{"compound": "In3GaTe2S2", "space_group": "P3m1", "method": "PBEsol+D3", "remark": "doubtful: the gap is so narrow that the bands may be inverted", "hole effective mass (harmonic mean over directions) [m0]": 0.386}
{"compound": "tetragonal ordered Cd0.5Zn0.5Se", "space_group": "P-4m2", "method": "PBE", "hole effective mass (harmonic mean over directions) [m0]": 0.172}
{"compound": "tetragonal Sn2GeSiO8", "space_group": "I-4", "method": "RPBE", "remark": "doubtful", "hole effective mass (harmonic mean over directions) [m0]": 8.648}
{"compound": "SnCsBrI2 perovskite", "space_group": "P4/mmm", "method": "LAK", "hole effective mass (harmonic mean over directions) [m0]": 0.035}
{"compound": "orthorhombic GaAlSc4N6", "space_group": "Pmmn", "system": "(2,2) superlattice", "method": "PBE", "hole effective mass (harmonic mean over directions) [m0]": 0.414}
{"compound": "orthorhombic BaSrTi2O6 (BST50)", "space_group": "Pmma", "system": "(2,2) superlattice", "method": "GLLB-SC", "remark": "doubtful", "hole effective mass (harmonic mean over directions) [m0]": 1.346}
{"compound": "cubic ordered Mg0.25Cd0.75Se", "space_group": "P-43m", "method": "PBE", "hole effective mass (harmonic mean over directions) [m0]": 0.254}
{"compound": "rhombohedral MoTeSe", "space_group": "R3m", "method": "r2SCAN+rVV10", "hole effective mass (harmonic mean over directions) [m0]": 0.973}
{"compound": "Mg4S2TeSe", "space_group": "R3m", "system": "2 + 2 superlattice", "method": "PBEsol", "hole effective mass (harmonic mean over directions) [m0]": 0.461}
{"compound": "trigonal WMoSSe3", "space_group": "P3m1", "system": "(1,1) superlattice", "method": "GFN1-xTB (tight binding)", "hole effective mass (harmonic mean over directions) [m0]": 0.704}
{"compound": "tetragonal ordered Hf0.5Zr0.5O2", "space_group": "I-4m2", "system": "(1,1) superlattice", "method": "PBEsol", "remark": "doubtful", "hole effective mass (harmonic mean over directions) [m0]": 1.138}
{"compound": "monoclinic SiGeN2O", "space_group": "Cm", "system": "(1,1) superlattice", "method": "r²SCAN", "remark": "doubtful", "hole effective mass (harmonic mean over directions) [m0]": 2.946}
{"compound": "orthorhombic PtPdTi2GeSi", "space_group": "Pmm2", "system": "(1,1) superlattice", "method": "LDA", "hole effective mass (harmonic mean over directions) [m0]": 0.774}
{"compound": "tetragonal Sn2PbCaF4I4", "space_group": "P4mm", "system": "(1,1) superlattice", "method": "LDA", "hole effective mass (harmonic mean over directions) [m0]": 1.880, "G_VRH [GPa]": 16.53, "isotropic Young's modulus in the Voigt–Reuss–Hill (VRH) scheme [GPa]": 42.39, "elastic stiffness constant C11 [GPa]": 77.38, "elastic stiffness constant C12 [GPa]": 27.84, "elastic stiffness constant C13 [GPa]": 25.09}
{"compound": "trigonal ordered MoS1.5Se0.5", "space_group": "P3m1", "method": "LDA", "hole effective mass (harmonic mean over directions) [m0]": 0.785}
{"compound": "monoclinic Ga3P2As", "space_group": "Cm", "method": "PBEsol", "hole effective mass (harmonic mean over directions) [m0]": 0.195}
{"compound": "rhombohedral GaAlIn2O6", "space_group": "R3", "system": "(1,1) superlattice", "method": "PW91", "remark": "doubtful", "hole effective mass (harmonic mean over directions) [m0]": 1.693}
{"compound": "orthorhombic BiLiCs2", "space_group": "Cmcm", "method": "PBE", "remark": "doubtful", "hole effective mass (harmonic mean over directions) [m0]": 2.483}
{"compound": "monoclinic Zn3SSeTe", "space_group": "Cm", "method": "vdW-DF-cx", "remark": "doubtful", "hole effective mass (harmonic mean over directions) [m0]": 0.246}
{"compound": "monoclinic SnMg2GeO6", "space_group": "Cm", "system": "(1,1) superlattice", "method": "r²SCAN", "remark": "doubtful", "hole effective mass (harmonic mean over directions) [m0]": 4.553}
{"compound": "In3GaTeSeS2", "space_group": "P3m1", "system": "1 + 1 superlattice", "method": "SCAN", "hole effective mass (harmonic mean over directions) [m0]": 0.279}
{"compound": "CaBrCl", "space_group": "P2/m", "system": "1 + 1 superlattice", "method": "LDA", "remark": "doubtful", "hole effective mass (harmonic mean over directions) [m0]": 1.225}
{"compound": "Sc2O3", "space_group": "P-3m1", "method": "PBE", "hole effective mass (harmonic mean over directions) [m0]": 0.822}
{"compound": "ZnCdC2O6", "space_group": "R-3", "system": "1 + 1 superlattice", "method": "PW91", "hole effective mass (harmonic mean over directions) [m0]": 1.712}
{"compound": "RbAgY2F8", "space_group": "P2/m", "system": "1 + 1 superlattice", "method": "LDA", "remark": "doubtful", "hole effective mass (harmonic mean over directions) [m0]": 5.438}
{"compound": "monoclinic Cd2SeSO8", "space_group": "C2/m", "system": "(2,2) superlattice", "method": "PBE", "hole effective mass (harmonic mean over directions) [m0]": 1.892}
{"compound": "tetragonal SrTiO3 (STO)", "space_group": "P4mm", "method": "PBE", "remark": "doubtful", "hole effective mass (harmonic mean over directions) [m0]": 1.225}
{"compound": "tetragonal ordered Zn0.5Cd0.5Te", "space_group": "P-4m2", "method": "PBEsol", "hole effective mass (harmonic mean over directions) [m0]": 0.156}
{"compound": "tetragonal CdZnMg2Te4", "space_group": "P-4m2", "system": "(3,3) superlattice", "method": "mBJ", "hole effective mass (harmonic mean over directions) [m0]": 0.552}
{"compound": "tetragonal AlGaAsP", "space_group": "P-4m2", "system": "(2,2) superlattice", "method": "PBEsol", "hole effective mass (harmonic mean over directions) [m0]": 0.213}
{"compound": "orthorhombic GaAlIn2As2P2", "space_group": "Pmm2", "system": "(2,2) superlattice", "method": "PBEsol", "hole effective mass (harmonic mean over directions) [m0]": 0.130}
{"compound": "orthorhombic SiSe2 (silicon diselenide)", "space_group": "Ibam", "method": "r²SCAN", "hole effective mass (harmonic mean over directions) [m0]": 1.175}